Al3P2As (No. 6), aluminum-site gallium (GaAl) (site 5 of 6), 1 of 12 replaced
functional: DD-r²SCANH
calculated largest spacing between adjacent energy levels near the Fermi level: 2.264 eV
calculated electronic gap between occupied and empty levels: 2.264 eV

Ag2CrGaO4 (C2/m)
functional: HSE06
calculated largest spacing between adjacent energy levels near the Fermi level: 2.454 eV
calculated electronic gap between occupied and empty levels: 2.454 eV
maximum local spin moment: 2.608 μ_B

Sn3Ba2S8 (No. 12), sulfur-site bromine (BrS) (site 2 of 3), 1 of 16 replaced
functional: PBEsol
calculated largest spacing between adjacent energy levels near the Fermi level: 0.815 eV
calculated electronic gap between occupied and empty levels: 0.000 eV

InBiSb2Te6, tellurium-site arsenic (AsTe) (next to 1 In and 2 Sb) in a sheet, 1 of 12 replaced
functional: HSE12
remark: doubtful: the moment doesn't fit the electron count, so bands are partly filled on this k-mesh
calculated largest spacing between adjacent energy levels near the Fermi level: 0.440 eV
calculated electronic gap between occupied and empty levels: 0.000 eV
total spin moment m_s of the cell: 0.500 μ_B
maximum local spin moment: 0.139 μ_B